Calculated properties

Compound  System  Method  low-frequency dielectric constant for E ⊥ c, clamped cell  Clamped static relative permittivity along the c axis
AlN (wurtzite, P6_3mc)  relaxed lattice, no epitaxial constraint  PBEsol  8.24  9.79